Calculated properties

Within a mean-field microkinetic model on optB88-vdW//rev-vdW-DF2 (worse than guessing on published processes), thermal ALD of RuSi on Ru/Si-terminated CsCl-type RuSi(110) from Ru(chd)(CO)3, then SiH2I2 (doses: 10 Pa for 2 s then 100 Pa for 10 s, with 5 s purges, chd: 1,3-cyclohexadiene) (remark: this model missed its lab check; growth from the precursor alone may be false; the model has no sink for the precursor's carbon, so any that stays limits growth; some by-products' volatility is assumed; no growth of RuSi, with solid SiC favoured; that may be false, as this functional puts deposition too far uphill) is found to have a net areal density of Ru atoms added per cycle at 200 °C of 0.00 atoms/nm², a net areal density of Si atoms added per cycle at 200 °C of 0.00 atoms/nm², a net areal density of Ru atoms added per cycle at 300 °C of 0.058 atoms/nm² and a net areal density of Si atoms added per cycle at 300 °C of 0.087 atoms/nm². thermal Ru ALD on Ru(0001) with the precursor Ru(cod)(CO)3 followed by NH3 as the first co-reactant and H2 as the second (doses: 10 Pa for 2 s then 100 Pa for 10 s then 100 Pa for 10 s, with 5 s purges, cod: 1,5-cyclooctadiene) was studied in a mean-field microkinetic model on RPBE//rev-vdW-DF2 (worse than guessing on published processes) (remark: this model missed its lab check; the model has no sink for the precursor's carbon, so any that stays limits growth; no growth of Ru; that may be false, as this functional puts deposition too far uphill), where its net areal density of Ru atoms added per cycle at 100 °C equals 0.00 atoms/nm².